Computed values

Compound & Space group & Theory & Atomic volume [Å³/atom] \\
\hline
MgCu8 & I4/mmm & r²SCAN & 12 \\
Ca4PdN2 & Cmcm & r²SCAN & 20 \\
BaCa$_3$Pt & Pm$\bar{3}$m, no. 221 & r²SCAN & 38 \\
Ag$_2$MoO$_2$F$_4$ & C2/m, no. 12 & r²SCAN+rVV10 & 13 \\
ScAlGe & Pnma, no. 62 & r²SCAN & 18 \\
Fe5Al2Si & I4/mmm & r²SCAN & 12 \\
CrGaAl & P4$_2$/mmc, no. 131 & r²SCAN & 17 \\
C$_{10}$H$_{10}$Br$_2$Cu$_2$N$_2$ & P$\bar{1}$, no. 2 & r²SCAN+rVV10 & 11 \\
SrMg$_2$Zn & Cmcm, no. 63 & r²SCAN & 27 \\
HfGa$_2$Al$_6$ & C2/m, no. 12 & r²SCAN & 17 \\
MgAs$_2$O$_6$ & P6$_3$/mcm, no. 193 & r²SCAN & 10 \\
C$_{11}$H$_{13}$BrO$_2$Se & Cc, no. 9 & r²SCAN+rVV10 & 10 \\
In$_4$B$_6$O$_{15}$ & R3, no. 146 & r²SCAN & 13 \\
Sr2GeAs2 & P21/c & r²SCAN+rVV10 & 27 \\
CeCuAl & P$\bar{6}$2m, no. 189 & r²SCAN & 20 \\
PbHg$_4$F$_{10}$ & I4/m, no. 87 & r²SCAN & 15 \\